Simulation summary

A (100)-oriented slab of AuSrP (thickness ≈ 8 Å, indices referred to the ordered cell, Cu substituted for the outermost Au) was studied in DFT (PBEsol), where its theoretical E_gap equals 0.00 eV.
Within PET-OMat-S (machine-learned potential), MgPb2S2Se (P3m1) (remark: without LO-TO splitting) is found to have a highest-frequency Γ mode without LO–TO splitting of 265 cm-1.
GaAlCa2O5 (No. 1) was studied in r2SCAN meta-GGA, where its energy relative to the composition-weighted average of Ca2Ga2O5 and Ca2Al2O5 in their Ima2 forms equals 1.618 meV per atom.
Zr substituting for V in TaVGe (Pnma) (25% Zr) was studied in DFT (PBEsol), where its average DOS within approximately ±0.4 eV of the Fermi level equals 0.429 states/eV per atom.
Sb substituting for Zn in Rb3ZnH5 (I4/mcm) (1 in 4) was studied in SOGGA, where its total magnetic moment per cell equals 1.002 μB and its largest local magnetic moment (spin contribution) equals 0.184 μB.
An isolated sheet of ZrHfS2Te2 was studied in HISS, where its ionization energy equals 5.60 eV.
Within MACE-MPA-0 (machine-learned potential), Sc5P4O (No. 79) is found to have a formation energy per atom of -1.76 eV/atom.
SiSe (No. 12) was studied in r²SCAN+rVV10, where its length of lattice vector a equals 4.704 Å, its lattice parameter b equals 12.56 Å, its unit-cell parameter c equals 3.979 Å, its density equals 3.385 g/cc, its mean nearest-neighbour (NN) spacing equals 2.306 Å and its average distance from Se to its 2 nearest neighbors equals 2.306 Å.